DFT results

Formula, Space group, System, Method, Remark, Result
bilayer of PtSSe (S-Pt-Se from the bottom) on H-MoTe2 with its upper layer shifted 5/6 of the cell's long diagonal from AbA AcB stacking, -, "sites lettered from the bottom, anions in capitals, strained to a common lattice, AbA BaC is at 1/3", r2SCAN+rVV10, not checked against measurements, energy relative to AbA BaC stacking 63.32 meV per unit cell; interlayer spacing between the facing atomic planes 3.644 Å; electrostatic potential step (vacuum above minus below) 498.5 mV
zinc-blende GaAs, F-43m, "Si on As's site, charge -1, no free-carrier scattering", HSE06 (partly with r2SCAN force constants) + T-matrix and Boltzmann transport, the same calculation in r2SCAN missed its lab check on dopants that give free carriers; the defect's scattering is probably a little low, lattice thermal conductivity at 300 K (1e17 defects/cm³) 46.2 W/(m K); lattice thermal conductivity at 300 K (1e18 defects/cm³) 46.1 W/(m K); lattice thermal conductivity at 300 K (1e19 defects/cm³) 45.2 W/(m K); lattice thermal conductivity at 300 K (1e20 defects/cm³) 39.2 W/(m K); lattice thermal conductivity at 300 K (1e21 defects/cm³) 22.7 W/(m K)
isolated slab with 6 metal-atom layers built from bulk P42/nmc ZrO2 in the (101) orientation, -, "indexed on a 3.6 × 3.6 × 5.2 Å cell, 1×2 cell, bare, doped with 2 Y for Zr and 1 O vacancy per 91 Å² cell, dopants in the middle layers", one-shot HSE06 on r2SCAN+rVV10 orbitals and geometries, not checked against measurements; the k-mesh can miss a band edge, ionisation energy (face with the higher vacuum level) 8.01 eV; ionisation energy (face with the lower vacuum level) 7.79 eV; electron affinity (face with the higher vacuum level) 2.41 eV; electron affinity (face with the lower vacuum level) 2.19 eV; computed band gap (counting any surface states) 5.60 eV
"Ge(100)-(2×1), with one H on each dimer atom", -, "etch step (*Ge)2(*GeH)GeH + H2O(g) + H2O(g) → (*Ge)2GeH(OH) + *GeH2 + H2O(g) (H2O breaking the Ge-Ge dimer bond, with a second H2O as the proton's relay), 1.28 nm² cell", rev-vdW-DF2//r2SCAN+rVV10, r2SCAN+rVV10 missed its lab check on barriers, "activation barrier (from the adsorbed state) 1.01 eV; transition-state energy (relative to the separated reactants) 0.48 eV; reverse barrier (from the adsorbed products) 0.73 eV; overall barrier (largest rise from any state to a later one, desorption included) 1.01 eV"
a-InGaZnO4 with OH coverage of 6.9 nm⁻², -, "O atom (bonded to 2 O) of intact adsorbed O3, θ = 0.86 nm⁻²", r2SCAN ΔSCF on r2SCAN+rVV10 geometries, "not checked against measurements; one small patch, and a learned potential made the glass; the surface is metastable, as it has a lower form; a bond of the surface opens; less sure, as electrons probably drifted into a level that the hole pulls down", core-level O 1s binding-energy shift (relative to O bonded to 2 O in gaseous O3) -7.63 eV; final-state (screening) part of the O 1s shift (relative to O bonded to 2 O in gaseous O3) -2.75 eV
a-Zr2Al2O7, -, "reaction Zr-O + H2O → Zr-OH + H-O of one molecule with one Zr-O bond, at a representative 2.28 Å Zr–O bond, with the attacked Zr coordinated by 8 O, and the leaving O by 2 Al and 2 Zr at 99°, 102° and 135° to that bond", transition-state theory on r2SCAN+rVV10, "not checked against measurements; a learned potential made the glass; other bonds change too; the search is unsure in glasses with a metal; the highest of 2 saddles; rough, as the saddle's unstable mode wasn't resolved; the attacked bond doesn't fully break; a higher saddle may lie on the way; no tunnelling or back reaction", "log10 of the rate constant in s⁻¹ (once the molecule is beside the bond, 400 °C) 10.7; log10 of the rate per bond in s⁻¹ (in equilibrium with the gas at 1 bar, 400 °C) -12.2; log10 of the rate constant in s⁻¹ (once the molecule is beside the bond, 900 °C) 11.6; log10 of the rate per bond in s⁻¹ (in equilibrium with the gas at 1 bar, 900 °C) -5.3"
Al(N(CH3)2)2I* → Al(N(CH3)2)2* + I* on the Al-terminated Al3Ta(110) surface, -, -, RPBE//rev-vdW-DF2, this method puts whole depositions too far uphill, reaction energy (each species adsorbed separately) 0.21 eV
CF2C(O)CC(CF3)O(ads) on Rh(211), -, -, rev-vdW-DF2, -, shortest bond from adsorbate O to surface Rh 2.01 Å; shortest bond from adsorbate C to surface Rh 2.02 Å; longest O-C bond length within the adsorbate 1.32 Å; longest C-C bond length within the adsorbate 1.54 Å; longest C-F bond length within the adsorbate 1.38 Å
c-boron nitride, -, "interstitial Al, in the q = +3 charge state", hybrid DFT (HSE06), -, on-site force constant of Al (softest direction) 36.7 eV/Å²; on-site force constant of Al (intermediate direction) 36.7 eV/Å²; on-site force constant of Al (stiffest direction) 43.3 eV/Å²
a single Co adatom on Mo(100), -, -, transition-state theory on r2SCAN+rVV10 with PBEsol's prefactor, this method missed its lab check on barriers; functionals disagree on its spin; the slab's magnetism may be an artefact, rate per path of hopping in the easiest direction (25 °C) 0.00049 s⁻¹; rate per path of hopping in the easiest direction (100 °C) 0.75 s⁻¹; rate per path of hopping in the easiest direction (250 °C) 3200 s⁻¹; rate per path of hopping in the easiest direction (400 °C) 330000 s⁻¹
the gas-phase reaction Ru(allyl)2 → Ru(allyl) + allyl, -, -, ωB97M-V//PBE0-D3(BJ), "not checked against measurements; unsure, as CCSD(T) disagrees; a ground state's spin is unsure", bond dissociation enthalpy at 298 K 303.4 kJ/mol; Gibbs energy of reaction at 298 K and 1 bar 246 kJ/mol; Gibbs energy of reaction at 500 K and 1 bar 206 kJ/mol; Gibbs energy of reaction at 700 K and 1 bar 167 kJ/mol
a-In–Ga–Zn–O with cation ratio In:Ga:Zn = 4:2:3, -, "O atom (bonded to 2 In and 1 Ga; 2.52 Å from the defect) at an O vacancy holding one H (charge +1; as H on metal; the missing O was bonded to 2 In and 1 Ga; nearest metals Ga at 1.6 Å, In at 2.1 Å, In at 2.9 Å, In at 3.1 Å and Ga at 3.2 Å)", HSE06 on r2SCAN geometries, such values missed their lab check; a learned potential made the glass, quadrupole coupling C_Q of ¹⁷O 4.80 MHz
bixbyite indium sesquioxide, -, "Ge on the In site, indium site of S6 point symmetry, charge q = +1, scattering from mobile carriers omitted, [defect] = 1 × 10²⁶ m⁻³", PBEsol (partly with r2SCAN force constants) + T-matrix and Boltzmann transport, the same calculation in r2SCAN missed its lab check on dopants that give free carriers; the defect's scattering is probably a little low, lattice thermal conductivity at 300 K (with only the defect's force-constant change) 12.4 W/(m K)
amorphous Ta2O5 with 4.7×10¹⁴ OH/cm², -, "bis(ethylcyclopentadienyl)ruthenium adsorbed on a full inhibitor layer of (dimethylamino)trimethylsilane (bound by SiMe3(NMe2) + H* → SiC3H9* + C2H7N; 3.9 per nm²), less one molecule per cell,, simulation cell cross-section 1.27 nm²", r2SCAN+rVV10, not checked against measurements; crowded by its periodic images; one patch of a glass that a learned potential made; the slab has a lower form, molecular adsorption energy (negative if bound) -0.72 eV
bare monoclinic HfO2(-111), -, "reaction MoF6 → MoF5* + F* (dissociative adsorption), 1.31 nm² cell", transition-state theory on r2SCAN+rVV10, this method missed its lab check on barriers; a higher saddle may lie on the way; a lower path may exist; the saddle covers only a later part of the step, "log10 of the rate constant of crossing the barrier in s⁻¹ (from the start of the path, 100 °C) 3.0; log10 of the rate constant of crossing the barrier in s⁻¹ (from the start of the path, 200 °C) 4.8; log10 of the rate constant of crossing the barrier in s⁻¹ (from the start of the path, 300 °C) 6.1; log10 of the rate constant of crossing the barrier in s⁻¹ (from the start of the path, 400 °C) 6.9"
gaseous bis(tert-butylimido)bis(dimethylamido)tungsten (W(NtBu)2(NMe2)2), -, "N atom (bonded to C and W; one of 2 alike), in the isolated-molecule limit", RPBE ΔSCF on r2SCAN+rVV10 geometries, "its lab check passed, but lacked some of these elements", "core-level N 1s binding energy (from the vacuum level, calibrated to one measured line) 401.97 eV; core-level N 1s binding-energy shift (relative to N bonded to 3 H in gaseous NH3) -3.55 eV"